Computed values

At the r²SCAN+rVV10 level, InYBa₃S₆ in R3̄c, #167 shows a VB1–VB2 splitting of 0.00 eV. According to r²SCAN+rVV10, C₁₄H₁₃IN₂O₅ in Cc, #9 has a VB1–VB2 splitting of 0.01 eV. According to r²SCAN+rVV10, H2Te2O3F4 in Fdd2 has a VB1–VB2 splitting of 0.00 eV. At the r²SCAN+rVV10 level, C₁₀H₁₁N₃O₂ in P1̄, #2 shows a VB1–VB2 splitting of 0.23 eV. At the r2SCAN meta-GGA level, PtLi₂Cl₄ in P4/mmm, #123 shows a VB1–VB2 splitting of 0.71 eV. According to r²SCAN+rVV10, Pm₂PrRb₃Te₆ in C2/m, #12 has a VB1–VB2 splitting of 0.00 eV. At the r2SCAN meta-GGA level, Ca4SiN4 in P21/c shows a VB1–VB2 splitting of 0.01 eV. At the r2SCAN meta-GGA level, Nb₄Na₂O₁₁ in Cc, #9 shows a VB1–VB2 splitting of 0.00 eV. At the r2SCAN meta-GGA level, Rb₃ScP₂O₈ in P3̄m1, #164 shows a VB1–VB2 splitting of 0.00 eV. According to r2SCAN meta-GGA, Aurivillius-phase Nb₂Bi₂PbO₉ in Cmc2₁, #36 has a VB1–VB2 splitting of 0.00 eV. According to r²SCAN+rVV10, K₂RbCs₃Cl₆ in C2/m, #12 has a VB1–VB2 splitting of 0.00 eV. At the r²SCAN+rVV10 level, TbSm₂Rb₃Te₆ in C2/m, #12 shows a VB1–VB2 splitting of 0.00 eV.